Calculations on Ba at the Al position (Ba_{Al}) in Al2AsSb (space group P-4m2, no. 115) (ordered phase of the alloy) with r²SCAN+rVV10 yield a nearest-neighbour Ba–Sb distance, charge state +1 of 3.09 angstrom, a barium displacement from the lattice site in the +1 charge state of 1.15 angstrom, a nearest-neighbour Ba–As distance, charge state 0 of 3.01 angstrom, a barium displacement from the lattice site in the 0 charge state of 0.78 angstrom, a nearest-neighbour Ba–As distance, charge state -1 of 3.02 angstrom and a barium displacement from the lattice site in the -1 charge state of 0.92 angstrom.